Computed values

[scalar-relativistic MP2] Br–Nb pair (neutral atoms, isolated), lowest electronic state found, spin-unrestricted (remark: unlike r2SCAN's): difference between the numbers of majority- and minority-spin electrons at 1.3 Å = 2, difference between the numbers of majority- and minority-spin electrons at 1.4 Å = 2, difference between the numbers of majority- and minority-spin electrons at 1.5 Å = 2, difference between the numbers of majority- and minority-spin electrons at 1.6 Å = 2
[harmonic transition-state theory on r²SCAN+rVV10//rev-vdW-DF2] dissociation step MoO(NH2)Cl4(ad) → MoOCl4(ad) + NH2(ad) on β-Mo2N(001) with mixed Mo/N termination (remark: the same calculation in rev-vdW-DF2 missed its lab check on barriers; the barrier may be too low, as DFT didn't follow the whole path): log10 k_b (s⁻¹ per site, unit coverages) at 300 °C = -6.7
[transition-state theory on optB88-vdW//r²SCAN+rVV10] amorphous SiO2 with 4.1 OH per nm², reaction C2H2N3* + H2 → triazole + H* at a full inhibitor layer of 1,2,4-triazole (bound by triazole + OH* → C2H2N3* + H2O; 3.4 per nm²), 1.45 nm² cell, gas at 10 Pa (remark: r2SCAN+rVV10 missed its lab check on layers' densities and losses; one patch of a glass that a learned potential made; the loss may only thin the layer; the slab has a lower form): log10 of the net rate per site in s⁻¹ at 150 °C, ignoring competing reactions = -13.9, log10 of the net rate per site in s⁻¹ at 250 °C, ignoring competing reactions = -10.8, log10 of the net rate per site in s⁻¹ at 350 °C, ignoring competing reactions = -8.7, log10 of the net rate per site in s⁻¹ at 450 °C, ignoring competing reactions = -7.1
[RPBE] Si at the fcc Rh Σ7 (321)[-111] symmetric tilt GB, one solute atom per 0.81 nm² (remark: the same calculation in r2SCAN missed its lab check): energy change on moving the solute from a substitutional site in bulk Rh to the most stable segregation site = -0.85 eV